DFT results

With rev-vdW-DF2, we obtain for an adlayer of IrCp on Ir(100) (surface cell area 1.19 nm²) a work function (3.4 per nm²) of 3.84 eV, a mean Bader charge per adsorbate (3.4 per nm²) of 0.06 e, a work function (4.2 per nm²) of 3.93 eV and a mean Bader charge per adsorbate (4.2 per nm²) of 0.03 e.